First-principles data

formula, system, functional, remark, average first-shell distance around chlorine [angstrom], displacement of the Cl atom from its ideal lattice site [angstrom], ⟨d_NN⟩ of the replaced atom in the pure host [angstrom]
cubic ZnS (F-43m) with Cl on 6.25% of the S sites (1.6×10²¹ cm⁻³), "periodic array of neutral dopants, at the undoped r2SCAN lattice, site symmetry -43m", DFT-r2SCAN, not checked against measurements, 2.535, 0.00, 2.334